Formula  Symmetry  Case  Theory  Remark  Isotropic component of the aluminum-27 hyperfine interaction [MHz]  Axial part b of the aluminum-27 hyperfine interaction (A∥ = A_iso + 2b) [MHz]
wurtzite AlN  P63mc  Si on Al's site next to a vacancy of N, charge +1, spin 1/2, about Cs symmetry, nucleus: Al with 4 N at 1.87 to 1.92 Å, 3.09 Å from the atom with the most spin, mean of 2 alike  r2SCAN on HSE06 geometries  the isotropic part lacks core polarization  13.3  1.14
corundum (alumina)  -  carbon–germanium complex (CAl–GeAl), charge -1, spin 1/2, about C3 symmetry, nucleus: Al with 6 O at 1.89 to 1.94 Å, 2.95 Å from the atom with the most spin  DD-PBE0 on HSE06 geometries  this charge is never the stable one; the isotropic part lacks core polarization  -12.0  1.16